Computed values

[GGA-PBEsol] KGaF4 (I-4m2): direction-averaged hole mass mh (harmonic mean) = 3.663 m₀, G_VRH = 13.87 GPa, Hill Young's modulus EH = 35.32 GPa, elastic stiffness c11 = 54.67 GPa, elastic stiffness c12 = 19.94 GPa
[DFT-LDA] demicheleite-(Cl) (BiClS) (No. 62), +1% biaxial strain in the (001) plane, other dimensions held: direction-averaged hole mass mh (harmonic mean) = 0.686 m₀
[DFT-LDA] C₅HfSi₄ (No. 156): direction-averaged hole mass mh (harmonic mean) = 0.730 m₀
[GGA-PBEsol] Cl₈Cs₄HgZn (No. 6) (remark: doubtful): direction-averaged hole mass mh (harmonic mean) = 1.273 m₀
[rVV10] B1 PbS: direction-averaged hole mass mh (harmonic mean) = 0.146 m₀, maximum phonon frequency at Γ (simulation cell) = 207.2 cm^-1; vs measured: hole mass = 0.1 m_e (approximate)
[revTPSS] Cd₃Ge₂N₆Si (No. 12) (remark: doubtful): direction-averaged hole mass mh (harmonic mean) = 0.632 m₀
[GGA-PBEsol] Cl₂CrH₁₂IN₄ (No. 12) (remark: doubtful): direction-averaged hole mass mh (harmonic mean) = 3.904 m₀
[r2SCAN+D3(BJ)] I₄Zr (No. 13), at 6 GPa: direction-averaged hole mass mh (harmonic mean) = 0.417 m₀
[GGA-PBE] cubic LaAlO3 (Pm-3m), +3% uniaxial strain along [110], other dimensions held: direction-averaged hole mass mh (harmonic mean) = 0.937 m₀, strain energy Es = 10.57 meV atom⁻¹, uniaxial stress (tension positive) = 10.25 GPa
[GGA-PBE] In2BN3 (Cmc21): direction-averaged hole mass mh (harmonic mean) = 0.902 m₀
[DFT-LDA] N₂NbTa (No. 5) (remark: doubtful): direction-averaged hole mass mh (harmonic mean) = 0.222 m₀
[r²SCAN] CrNaTe₂ (No. 166) (remark: doubtful: the gap is so narrow that the bands may be inverted): direction-averaged hole mass mh (harmonic mean) = 0.409 m₀
[GGA-PBEsol] Sr2ZrSnO6 (I4/m) (remark: doubtful): direction-averaged hole mass mh (harmonic mean) = 2.389 m₀
[GGA-PBE] Al2TaVO8 (P2) (remark: doubtful): direction-averaged hole mass mh (harmonic mean) = 1.310 m₀
[GGA-PBE] Li₄N₄NbSc (No. 10), -3% uniaxial strain along [100], other dimensions held: direction-averaged hole mass mh (harmonic mean) = 0.466 m₀
[rev-vdW-DF2] Hf₃N₈Si₃ (No. 166): direction-averaged hole mass mh (harmonic mean) = 0.667 m₀
[GGA-PBE] As₂PbS₄ (No. 62): direction-averaged hole mass mh (harmonic mean) = 0.860 m₀
[GGA-PBE] ZrTi3O8 (Cm), at 10 GPa (remark: doubtful): direction-averaged hole mass mh (harmonic mean) = 3.326 m₀
[GLLB-SC] SnSiO4 (P21/c), +1.2% biaxial strain in the (001) plane: direction-averaged hole mass mh (harmonic mean) = 1.839 m₀
[GGA-PBEsol] Nb₂O₆Sn (No. 164), at 2 GPa: direction-averaged hole mass mh (harmonic mean) = 1.507 m₀
[DFT-LDA] O₈SiSn₃ (No. 65), at 15 GPa: direction-averaged hole mass mh (harmonic mean) = 1.444 m₀
[GGA-PBE] InN₄ScY₂ (No. 10), -2.4% biaxial strain in the (001) plane: direction-averaged hole mass mh (harmonic mean) = 0.452 m₀
[GGA-PBE] low quartz (O₂Si), +1% uniaxial strain along [0001] (remark: doubtful): direction-averaged hole mass mh (harmonic mean) = 3.970 m₀
[r²SCAN] O₆Pb₂SnTi (No. 25): direction-averaged hole mass mh (harmonic mean) = 0.605 m₀
[GGA-PBE] GeMgO₃ (No. 12), -0.75% uniaxial strain along [100]: direction-averaged hole mass mh (harmonic mean) = 2.886 m₀, strain energy Es = 0.219 meV atom⁻¹, uniaxial stress (tension positive) = -0.841 GPa
[GGA-PBE] AlAs₄GaIn₂ (No. 25), -2.4% biaxial strain in the (100) plane, other dimensions held: direction-averaged hole mass mh (harmonic mean) = 0.114 m₀
[GGA-PBEsol] AsLiN₄NaP (No. 82), +1.5% uniaxial strain along [001] (remark: doubtful): direction-averaged hole mass mh (harmonic mean) = 1.429 m₀
[GFN1-xTB (tight binding)] TiO2 (P3221) (remark: doubtful): direction-averaged hole mass mh (harmonic mean) = 2.647 m₀; vs measured: TiO2 (anatase, I41/amd): hole mass = 0.8 m_e
[GGA-PBE] AlIn₃O₆ (No. 146), +1.6% biaxial strain in the (0001) plane (remark: doubtful): direction-averaged hole mass mh (harmonic mean) = 2.924 m₀
[GGA-PBEsol] CdGeO₆SiZn (No. 146) (remark: doubtful): direction-averaged hole mass mh (harmonic mean) = 2.203 m₀
[SCAN] Ti3N2O3 (Cmc21), +0.8% biaxial strain in the (001) plane: direction-averaged hole mass mh (harmonic mean) = 1.682 m₀
[GGA-PBEsol] AlIn₂N₅Sc₂ (No. 12), -0.75% uniaxial strain along [010] (remark: doubtful): direction-averaged hole mass mh (harmonic mean) = 0.604 m₀